[PBEsol] tetragonal Ti3IrO in I4/mcm, no. 140, v(Ti) (q = 0) (14-fold site), 30-atom cell: average DOS within approximately ±0.4 eV of the Fermi level = 0.760 states/eV per atom
[PBEsol] cubic CaMgAl4 in F-43m, no. 216, Mg(Al) (q = 0), 48-atom cell: average DOS within approximately ±0.4 eV of the Fermi level = 0.522 states/eV per atom
[r2SCAN] tetragonal Mg14AgIn in P4/mmm, no. 123: average DOS within approximately ±0.4 eV of the Fermi level = 0.393 states/eV per atom
[M06-SX] InAl2P2Sb in P3m1 (remark: doubtful: the average over energy may be far from the value at the Fermi level itself, and can even change the other way): average DOS within approximately ±0.4 eV of the Fermi level = 0.051 states/eV per atom
[r2SCAN] FeIr6Pt in P4/mmm, Co substituting for Ir (next to 2 Fe, 8 Ir and 2 Pt), 1 in 24: average DOS within approximately ±0.4 eV of the Fermi level = 1.014 states/eV per atom, spin polarization P close to the Fermi level = 11.38 %, total magnetization of the cell = 15.78 μ_B, highest spin magnetic moment among all atomic sites = 3.218 μ_B
[r2SCAN] Heusler HfCo2Al, Co(Al) (q = 0), 32-atom cell: average DOS within approximately ±0.4 eV of the Fermi level = 0.459 states/eV per atom, spin polarization P close to the Fermi level = 34.73 %, highest spin magnetic moment among all atomic sites = 2.010 μ_B
[vdW-DF3-opt2] tetragonal Zr2InGa2 in P4/mbm, no. 127, Si(Ga), 25% Si: average DOS within approximately ±0.4 eV of the Fermi level = 0.592 states/eV per atom
[HSE06] Y2TeSe in P4mm, neutral Y vacancy (next to 4 Se and 2 Te), 32-atom cell: average DOS within approximately ±0.4 eV of the Fermi level = 0.413 states/eV per atom
[SOGGA] monoclinic Pt7PdGe2Si6 in Pm, no. 6, v(Pt) (q = 0) (site 3 of 7), 32-atom cell: average DOS within approximately ±0.4 eV of the Fermi level = 0.255 states/eV per atom
[HSE06] rhombohedral SrPd2In in R-3m, no. 166, v(Pd) (q = 0), 32-atom cell: average DOS within approximately ±0.4 eV of the Fermi level = 0.412 states/eV per atom
[HSE06] TaMo3Se4Te4 in Cm, neutral Te-on-Mo antisite (site 3 of 3), 24-atom cell: average DOS within approximately ±0.4 eV of the Fermi level = 0.160 states/eV per atom
[optB88-vdW] tetragonal TaRu3Al2 in P4/mmm, no. 123: average DOS within approximately ±0.4 eV of the Fermi level = 0.407 states/eV per atom
[HSE12s] orthorhombic HfZr5N3 in Cmmm, no. 65: average DOS within approximately ±0.4 eV of the Fermi level = 0.369 states/eV per atom
[r2SCAN] alpha′-Ag3In, Hg(In), 1 in 8 (remark: doubtful): average DOS within approximately ±0.4 eV of the Fermi level = 0.301 states/eV per atom
[r2SCAN] orthorhombic La3B4 in Immm, no. 71, v(B) (q = 0) (site 1 of 2), 35-atom cell: average DOS within approximately ±0.4 eV of the Fermi level = 0.644 states/eV per atom
[r²SCAN+SOC] rhombohedral Au8AgZn6 in R-3, no. 148: average DOS within approximately ±0.4 eV of the Fermi level = 0.269 states/eV per atom
[r2SCAN] cubic MnFeAs in F-43m, no. 216, Zn(Mn), 1 in 8 (remark: doubtful): average DOS within approximately ±0.4 eV of the Fermi level = 0.487 states/eV per atom, spin polarization P close to the Fermi level = 85.36 %, total magnetization of the cell = 11.04 μ_B, highest spin magnetic moment among all atomic sites = 3.678 μ_B
[r²SCAN+SOC] TaRhNiZn in I-4m2, Ti substituting for Ta, 1 in 8 (remark: doubtful: the average over energy may be far from the value at the Fermi level itself, and can even change the other way): average DOS within approximately ±0.4 eV of the Fermi level = 0.369 states/eV per atom
[r2SCAN] trigonal SrLaAg2Ge2 in P-3m1, no. 164: average DOS within approximately ±0.4 eV of the Fermi level = 0.625 states/eV per atom
[HISS] Ba2Pt3AgSn4 in P-4m2: average DOS within approximately ±0.4 eV of the Fermi level = 0.377 states/eV per atom
[r2SCAN] Co3Si in Fm-3m, neutral Si-on-Co antisite (next to 4 Co and 4 Si), 32-atom cell: average DOS within approximately ±0.4 eV of the Fermi level = 0.688 states/eV per atom, spin polarization P close to the Fermi level = -51.90 %, total magnetization of the cell = 30.37 μ_B, highest spin magnetic moment among all atomic sites = 1.725 μ_B
[rev-vdW-DF2] tetragonal Sr4BiP2 in I-42d, no. 122: average DOS within approximately ±0.4 eV of the Fermi level = 0.784 states/eV per atom
[MS-B86bl] hexagonal VCrIr6 in P-6m2, no. 187, neutral vanadium on the Ir site (site 1 of 2), 24-atom cell: average DOS within approximately ±0.4 eV of the Fermi level = 0.694 states/eV per atom
[rev-vdW-DF2] rhombohedral ZrNb2N3 in R32, no. 155: average DOS within approximately ±0.4 eV of the Fermi level = 0.336 states/eV per atom